Simulation summary

compound; symmetry; case; method; remark; result
dysprosium sesquioxide; Ia-3, cubic; Co incorporated on the Dy sublattice, substitutional site 8a, coordination number 6 with O ligands, mean bond length at the site 2.28 Å; hybrid DFT (HSE06); -; "nearest-neighbor Co-O distance (charge state +2) 1.92 Å; off-center distance of the Co dopant, charge state +2 0.00 Å; nearest-neighbor Co-O distance (charge state +1) 1.96 Å; off-center distance of the Co dopant, charge state +1 0.00 Å; nearest-neighbor Co-O distance (charge state 0) 2.00 Å; off-center distance of the Co dopant, charge state 0 0.00 Å"
rhombohedral perovskite LaAlO3; -; Co_Al center; DD-RSH-CAM; this charge state isn't settled; "nearest-neighbor Co-O distance (charge state -1) 2.03 Å; off-center distance of the Co dopant, charge state -1 0.00 Å"